According to r²SCAN molecular dynamics, the recoil ejection of W from the surface of (110) surface of tungsten, initially bare, with 4.7 hydrogen atoms added per square nanometer (kick along the outward normal to the W atom, which has 10 W-W and 2 W-H bonds to the surface and lies 1.11 Å below the highest atom, 0.85 nm² cell at 0 K, one trajectory after a recoil of 11.54 eV) has an atomic-sphere-projected spin magnetic moment of the tungsten at 161.42 fs into the trajectory of 4.35 Bohr magnetons, an atomic-sphere-projected spin magnetic moment of the tungsten at 210.32 fs into the trajectory of 4.48 Bohr magnetons and an atomic-sphere-projected spin magnetic moment of the tungsten at 271.33 fs into the trajectory of 4.53 Bohr magnetons.
At the r²SCAN molecular dynamics level, the recoil ejection of W from the surface of bare WC(0001), ending in W (kick along the outward normal to the W atom, which has 3 W-C bonds to the surface and is outermost, 0.88 nm² cell at 0 K, one trajectory after a recoil of 13.21 eV) shows an atomic-sphere-projected spin magnetic moment of the tungsten at 15.29 fs into the trajectory of 0.00 Bohr magnetons, an atomic-sphere-projected spin magnetic moment of the tungsten at 30.88 fs into the trajectory of 1.33 Bohr magnetons, an atomic-sphere-projected spin magnetic moment of the tungsten at 49.08 fs into the trajectory of 2.72 Bohr magnetons, an atomic-sphere-projected spin magnetic moment of the tungsten at 72.47 fs into the trajectory of 3.45 Bohr magnetons, an atomic-sphere-projected spin magnetic moment of the tungsten at 98.46 fs into the trajectory of 3.87 Bohr magnetons and an atomic-sphere-projected spin magnetic moment of the tungsten at 129.66 fs into the trajectory of 4.18 Bohr magnetons.